formula & symmetry & case & method & remark & result \\
\hline
lanthanum bismuth indium oxide LaBiIn₂O₆ & Pmn2₁ & - & r²SCAN-L & doubtful: it includes the strain energy of another functional's geometry & formation energy -2.14 eV per atom \\
lanthanum copper silicide LaCu₆Si₂ & P4/mmm & Sb substituting for Si, Sb doping level: 25% & r2SCAN & - & density of states within about 0.4 eV of the Fermi level 0.349 states/eV per atom \\